Rh (Fm-3m), Hf on Rh's site at the 1/2⟨110⟩ edge dislocation, Burgers vector 1/2⟨110⟩, line along ⟨112⟩, glide plane (111), one defect per 9.3 Å of line by r²SCAN on PBEsol geometries (remark: this method missed its lab check in other metals) => binding energy to the dislocation (positive if they attract) 0.65 eV
aluminum nitride (P63mc, hexagonal), Al-site In at a full basal ⟨a⟩ screw dislocation, Burgers vector 1/3⟨11-20⟩, line along ⟨11-20⟩, core structure: shuffle set, in the middle of a six-membered ring, one defect per 12.4 Å of line by r²SCAN (remark: this method missed its lab check in Si) => binding energy to the dislocation (positive if they attract, charge 0) 1.10 eV
silicon carbide (P63mc, hexagonal), P_C at the Si-core 30° Shockley partial in the basal plane, 4H polytype, Burgers vector 1/3⟨1-100⟩, line along ⟨11-20⟩, glide plane (0001), core structure: glide set, with its core atoms paired along the line, one defect per 12.3 Å of line by HSE06 on r²SCAN geometries (remark: the same calculation in r2SCAN missed its lab check in Si) => binding energy to the dislocation (positive if they attract, Fermi level 0.72 eV above the valence band) 0.97 eV, binding energy to the dislocation (positive if they attract, Fermi level 2.96 eV above the valence band) 0.97 eV
silicon (Fd-3m, cubic), beryllium replacing silicon at the Shockley partial of 90° character, Burgers vector 1/6⟨112⟩, line along ⟨110⟩, glide plane (111), core structure: glide set, with the single-period reconstruction, one defect per 15.4 Å of line by HSE06 on r²SCAN geometries (remark: the same calculation in r2SCAN missed its lab check; the clean core has a lower form, which was corrected for) => binding energy to the dislocation (positive if they attract, Fermi level 0.1 eV above the valence band) 1.43 eV, binding energy to the dislocation (positive if they attract, Fermi level 0.98 eV above the valence band) 0.28 eV